Calculated properties

HSE06 on r²SCAN geometries gives InSb (F-43m) with Si on 3.12% of the Sb sites (4.5×10²⁰ cm⁻³) (periodic array of neutral dopants, at the undoped r2SCAN+rVV10 lattice, no spin-orbit coupling) (remark: not checked against measurements) a ratio of free-hole concentration to dopant concentration of 1 and a calculated E_g (undoped host) of 0.317 eV.
HSE06 on r²SCAN+rVV10 geometries gives 2H-MoS₂ (space group P63/mmc) with V replacing 3.12% of the Mo atoms (5.8×10²⁰ cm⁻³) (bulk layered crystal, periodic array of neutral dopants, at the undoped r2SCAN+rVV10 lattice, no spin-orbit coupling) (remark: not checked against measurements) a ratio of free-hole concentration to dopant concentration of 1 and a calculated E_g (undoped host) of 1.489 eV.
TASK on r²SCAN geometries predicts that the F-43m phase of SiGe with Mg-for-Si substitution at 6.25% of the Si positions (doping level 1.5×10²¹ cm⁻³) (ordered alloy, periodic array of neutral dopants, at the undoped r2SCAN lattice, no spin-orbit coupling) (remark: not checked against measurements; one dopant per cell can't show mixed charge states) has a ratio of free-hole concentration to dopant concentration of 2.
DFT (r2SCAN) predicts that Ge-doped InSb (F-43m, 2.3×10²⁰ cm⁻³, 1.56% of Sb sites substituted) (periodic array of neutral dopants, at the undoped r2SCAN+rVV10 lattice, no spin-orbit coupling) (remark: not checked against measurements) has a ratio of free-hole concentration to dopant concentration of 1.
HSE06 on r²SCAN geometries gives Mg-doped AlP (F-43m, 7.6×10²⁰ cm⁻³, 3.12% of Al sites substituted) (periodic array of neutral dopants, at the undoped r2SCAN lattice, no spin-orbit coupling) (remark: not checked against measurements) a ratio of free-hole concentration to dopant concentration of 1 and a calculated E_g (undoped host) of 2.285 eV.
r²SCAN on r²SCAN+rVV10 geometries gives antimony-doped 2H-MoSe₂ (P63/mmc) at a doping concentration of 2.0×10²¹ cm⁻³ (6.25% of Se sites) (bulk layered crystal, periodic array of neutral dopants, at the undoped r2SCAN+rVV10 lattice, no spin-orbit coupling) (remark: not checked against measurements) a ratio of free-hole concentration to dopant concentration of 1.